Calculated properties

C40 tungsten disilicide, Na_W, 1 in 9 by DFT-r2SCAN => a-axis lattice constant 4.643 Å, c 6.563 Å, ⟨d⟩ from the doped site to its 10 NNs 2.664 Å, change in average atomic volume 1.979 %
monoclinic nickel tungstate, As_O (next to 2 Ni and 1 W), 1 in 16 by DFT-HSE06 (remark: not the ground state) => a-axis lattice constant 4.686 Å, b 5.794 Å, c 5.033 Å, ⟨d⟩ from the doped site to its 3 NNs 2.162 Å, change in average atomic volume 5.822 %
BiIn₂Ni₈ [P4/mmm], Au_Ni (site 2 of 3), 1 in 32 by DFT-r2SCAN => a-axis lattice constant 3.731 Å, c 11.02 Å, ⟨d⟩ from the doped site to its 12 NNs 2.688 Å, change in average atomic volume 1.462 %
Nb₂SbTi [P4₂/mmc], In_Sb, 1 in 8 by DFT-r2SCAN => a-axis lattice constant 5.251 Å, c 5.284 Å, ⟨d⟩ from the doped site to its 12 NNs 2.965 Å, change in average atomic volume 0.302 %
GaAl5As4Sb2 [P2], Sn substituting for Al (site 1 of 3), 1 in 10 by DFT-r2SCAN => a-axis lattice constant 5.908 Å, b 5.872 Å, c 9.256 Å, ⟨d⟩ from the doped site to its 4 NNs 2.731 Å, change in average atomic volume 2.410 %
BCo₂ScSi [I4mm] by DFT-r2SCAN => a-axis lattice constant 3.620 Å, c 8.872 Å, ρ_calc 5.763 g/cm^3, average nearest-neighbour interatomic distance 2.216 Å, shortest nearest-neighbor distance 2.056 Å
CsKSnZn [Ama2] by DFT-r2SCAN => a-axis lattice constant 6.805 Å, b 8.243 Å, c 11.48 Å
NaLi2InF6 [R3], Pb substituting for Li (site 1 of 2), 1 in 8 by DFT-r2SCAN => a-axis lattice constant 5.486 Å, c 14.28 Å, ⟨d⟩ from the doped site to its 3 NNs 2.342 Å, change in average atomic volume 7.220 %
AuBaBiSe₃ [P2₁/m] by DFT-PBEsol => a-axis lattice constant 8.649 Å, b 4.246 Å, c 9.359 Å, ρ_calc 7.747 g/cm^3, average nearest-neighbour interatomic distance 2.853 Å, conventional-cell β 103.3 °
GaIn₈Sn₆ [R-3] by DFT-PBEsol => a-axis lattice constant 8.395 Å, c 19.14 Å
InNi₃ [P6₃/mmc], Sn_In, 1 in 6 by DFT-PBEsol => a-axis lattice constant 5.261 Å, c 4.166 Å, ⟨d⟩ from the doped site to its 12 NNs 2.623 Å, change in average atomic volume -0.161 %
C₅Hf₄Ti₄ [R3m] by DFT-r2SCAN => a-axis lattice constant 6.349 Å, c 15.49 Å
BrCl₃Sb [P1], I_Br (site 1 of 2), 1 in 6 by r2SCAN+D3(BJ) => a-axis lattice constant 6.840 Å, b 6.889 Å, c 7.657 Å, average distance from the dopant atom to the nearest neighboring atom 2.723 Å, change in average atomic volume 1.610 %
Zr4P3S [R-3m] by DFT-r2SCAN => a-axis lattice constant 3.732 Å, c 36.91 Å
AgInSc₄Zn₂ [R-3m], Ga_Zn, 1 in 8 by DFT-r2SCAN => a-axis lattice constant 4.829 Å, c 23.67 Å, ⟨d⟩ from the doped site to its 14 NNs 3.161 Å, change in average atomic volume 0.048 %
N₇Nb₄Ta₃ [Amm2], O_N (site 1 of 7), 14.3% O by DFT-r2SCAN => a-axis lattice constant 2.894 Å, b 2.943 Å, c 35.77 Å, ⟨d⟩ from the doped site to its 6 NNs 2.265 Å, change in average atomic volume 0.491 %
Zr3Pd4P4 [Immm] by DFT-r2SCAN => a-axis lattice constant 3.643 Å, b 7.473 Å, c 12.94 Å
MnPtSe4 [C2/m] by r2SCAN+rVV10 (remark: not the ground state) => a-axis lattice constant 12.69 Å, b 3.662 Å, c 6.301 Å, ρ_calc 7.384 g/cm^3, average nearest-neighbour interatomic distance 2.501 Å, conventional-cell β 119.6 °
Cd₃Mg₂S₈Zn₃ [Pm], Be_Mg (site 2 of 2), 1 in 4 by DFT-r2SCAN => a-axis lattice constant 6.421 Å, b 3.935 Å, c 13.83 Å, ⟨d⟩ from the doped site to its 4 NNs 2.189 Å, change in average atomic volume -2.661 %
Ni₄Pd₃ [R3m], Mn_Ni (site 4 of 4), 6.25% Mn by DFT-PBEsol => a-axis lattice constant 2.628 Å, c 43.83 Å, ⟨d⟩ from the doped site to its 12 NNs 2.588 Å, change in average atomic volume 0.618 %
Bi₂Cl₂SSe [Cm] by HSE06+D3 => a-axis lattice constant 7.036 Å, b 4.060 Å, c 12.44 Å, ρ_calc 5.606 g/cm^3, average nearest-neighbour interatomic distance 2.815 Å, average bond length from Se to its 3 closest atoms 2.817 Å
GePdPt [I-4m2], Co_Pt, 25% Co by DFT-r2SCAN => a-axis lattice constant 4.025 Å, c 5.913 Å, ⟨d⟩ from the doped site to its 10 NNs 2.698 Å, change in average atomic volume -3.184 %
PdAuSn [I4mm] by DFT-r2SCAN => a-axis lattice constant 3.613 Å, c 8.415 Å
brownmillerite-type dicalcium aluminate, Co_Ca, 1 in 8 by DFT-HSE06 => a-axis lattice constant 14.23 Å, b 5.389 Å, c 5.221 Å, ⟨d⟩ from the doped site to its 7 NNs 2.295 Å, change in average atomic volume -1.419 %
AgPt₈ [I4/mmm] by DFT-r2SCAN => a-axis lattice constant 10.17 Å, c 2.722 Å, ρ_calc 19.67 g/cm^3, average nearest-neighbour interatomic distance 2.722 Å, shortest nearest-neighbor distance 2.722 Å
MgSc4PdCu2 [R-3m] by DFT-r2SCAN => a-axis lattice constant 4.705 Å, c 23.23 Å, ρ_calc 4.894 g/cm^3, average nearest-neighbour interatomic distance 2.796 Å, shortest nearest-neighbor distance 2.728 Å
Fe₅MnNi₆ [P4/mmm] by DFT-r2SCAN => a-axis lattice constant 2.549 Å, c 20.95 Å
magnesium tetraboride [Pnma], Sr_Mg, 1 in 8 by DFT-r2SCAN => a-axis lattice constant 5.467 Å, b 4.395 Å, c 7.601 Å, ⟨d⟩ from the doped site to its 5 NNs 2.613 Å, change in average atomic volume 2.800 %
SrPbSe2 [P4/mmm], Bi substituting for Pb, 1 in 8 by DFT-r2SCAN => a-axis lattice constant 4.399 Å, c 6.238 Å, ⟨d⟩ from the doped site to its 6 NNs 3.058 Å, change in average atomic volume -0.221 %
InK₃P₂ [Ibam], Ga_In, 12.5% Ga by DFT-HSE06 => a-axis lattice constant 7.722 Å, b 14.42 Å, c 6.794 Å, ⟨d⟩ from the doped site to its 4 NNs 2.488 Å, change in average atomic volume -0.849 %
Mg2Y3CrS8 [R-3m] by DFT-r2SCAN => a-axis lattice constant 7.757 Å, c 18.71 Å
Ge₈Si₇Sn [P3m1], Bi_Si (site 1 of 3), 7.14% Bi by DFT-r2SCAN => a-axis lattice constant 7.999 Å, c 6.567 Å, ⟨d⟩ from the doped site to its 4 NNs 2.710 Å, change in average atomic volume 2.926 %